NH₃(ads) → NH₂(ads) + H(ads) on the Co(0001) surface; rev-vdW-DF2 (remark: not checked against measurements); reaction energy E_rxn, non-interacting separate adsorbates -0.07 eV
SiOH(ads) → OH(ads) + Si(ads) on the Mo(321) surface; rev-vdW-DF2 (remark: not checked against measurements); reaction energy E_rxn, non-interacting separate adsorbates -0.97 eV
Ru (10-10), bare, reaction SiMe3(NMe2) → SiMe3* + NMe2* (SiMe3(NMe2) = (dimethylamino)trimethylsilane), 0.92 nm² supercell; RPBE//r2SCAN+rVV10 (remark: not checked against measurements; its electronic state is in doubt; r2SCAN+rVV10's magnetism here may be an artefact); reaction energy with the products still adsorbed, referenced to the separated reactants 0.23 eV
the reaction Rh(CH2CHCHCH2)* + O* → Rh(CH2CHCCH2)* + OH* on Rh(111); RPBE//rev-vdW-DF2 (remark: this method puts whole depositions too far uphill); reaction energy E_rxn, non-interacting separate adsorbates 0.53 eV
BSG oxide with a 4:15 B-to-Si atomic ratio (simulation cell Si₃₀B₈O₇₂), reaction B-O + HF → B-F + H-O of one molecule with one B-O bond, for one 1.36 Å bond taken as typical, with O (linking 1 B and 1 Si at 145°) displaced from the attacked B (3-fold coordinated by O); PBE0-D3(BJ) on r2SCAN+rVV10 geometries (remark: the same calculation in r2SCAN+rVV10 missed its lab check on reaction energies; the glass is a bond-switching model; the attacked bond doesn't fully break); reaction energy relative to the gas-phase molecule and the pristine glass (negative = exothermic) -0.02 eV
AlF₂(ads) → AlF(ads) + F(ads) on the Ir(111) surface; rev-vdW-DF2 (remark: this method puts whole depositions too far uphill); reaction energy E_rxn, non-interacting separate adsorbates 1.07 eV
Cl loss from SiCl₃N(C(CH₃)(NCH(CH₃)₂))(CH(CH₃)₂)* to give SiCl₂N(C(CH₃)(NCH(CH₃)₂))(CH(CH₃)₂)* + Cl* on CoSi(100) (Co/Si-terminated); RPBE//rev-vdW-DF2 (remark: not checked against measurements; a lower, chelated state may have been missed); reaction energy E_rxn, non-interacting separate adsorbates -1.14 eV
amorphous Si₃N₄ slab bearing 4.3 NH₂ and 4.3 NH per square nanometer of surface, etch step (*N)3SiF + HF(g) + NH3(g) → (*N)2SiF2 + *NH + NH3(g) (HF breaking the Si-N back bond, with NH3 as the proton's relay), fourfold-coordinated Si, initially 1.61 Å from F and 1.74/1.74/1.75 Å from its N neighbors, 1.74 Å bond dissociates, 1.16 nm² simulation cell; RPBE//r2SCAN+rVV10 (remark: not checked against measurements; its edge-sharing tetrahedra may be unusually reactive; one patch of a glass that a learned potential made; one site of one small amorphous model; the surface is metastable, as it has a lower form); overall reaction energy (isolated reactants to isolated products) -0.60 eV; ΔE (separated reactants → adsorbed products) -0.56 eV; desorption energy E_des of the volatile product -0.04 eV